First-principles data

tetragonal CrMnNi₆ (#123)
functional: PET-OMat-S (machine-learned potential)
bulk modulus: 182 GPa

monoclinic Pb₅Se₅O (#12)
functional: GFN1-xTB (tight binding)
bulk modulus: 71 GPa

hexagonal LiAlC (#194)
functional: PET-OMAD-S (machine-learned potential)
bulk modulus: 74 GPa

rhombohedral ScGaF₆ (#148)
functional: r²SCAN
bulk modulus: 23 GPa

tetragonal MgTaPt₆ (#123)
functional: SevenNet-0 (machine-learned potential)
bulk modulus: 191 GPa

tetragonal Pt₈Al (#139)
functional: SevenNet-0 (machine-learned potential)
bulk modulus: 212 GPa

orthorhombic Mn₆WFe (#38)
functional: PET-OMat-S (machine-learned potential)
bulk modulus: 151 GPa

trigonal Eu₂H₃F (#164)
functional: SevenNet-l3i5 (machine-learned potential)
bulk modulus: 57 GPa

tetragonal BaScTi₂O₆ (#123)
functional: MACE-MPA-0 (machine-learned potential)
bulk modulus: 177 GPa

orthorhombic ordered SnS₀.₇₅Te₀.₂₅ (#65)
functional: PET-MAD-S 1.6 (machine-learned potential)
bulk modulus: 49 GPa

trigonal Ni₂InCuSn₄ (#164), in the Ni₂PdCuSn₄ lattice
functional: GGA-PBEsol
bulk modulus: 136 GPa

tetragonal ordered Hg₀.₆Zn₀.₄S (#119)
functional: GGA-PBEsol
bulk modulus: 67 GPa

IrRh7 (Fm-3m)
functional: r²SCAN
bulk modulus: 295 GPa

trigonal Co₈NiIr (#156)
functional: PET-OMat-S (machine-learned potential)
bulk modulus: 180 GPa

tetragonal Pt₅CuAl₄ (#123)
functional: PET-OMat-S (machine-learned potential)
bulk modulus: 184 GPa

tetragonal BaYMn₄P₄ (#123)
functional: SevenNet-l3i5 (machine-learned potential)
bulk modulus: 96 GPa